{"compound": "CH2CC* → CHCC* + H* on Ru(10-11)", "method": "harmonic transition-state theory on r²SCAN+rVV10//rev-vdW-DF2", "remark": "the same calculation in rev-vdW-DF2 missed its lab check on barriers", "log10(k_f/s⁻¹) at 200 °C": 9.4, "log10(k_f/s⁻¹) at 300 °C": 10.1, "log10(k_f/s⁻¹) at 400 °C": 10.6, "300 °C reverse rate constant per site at unit coverages, log10(k/s⁻¹)": 6.0}
{"compound": "AlCl2* → AlCl* + Cl* on Mo(321)", "method": "harmonic transition-state theory on rev-vdW-DF2", "remark": "this method missed its lab check on barriers", "log10(k_f/s⁻¹) at 200 °C": 11.3, "log10(k_f/s⁻¹) at 300 °C": 11.5, "log10(k_f/s⁻¹) at 400 °C": 11.7, "300 °C reverse rate constant per site at unit coverages, log10(k/s⁻¹)": 4.4}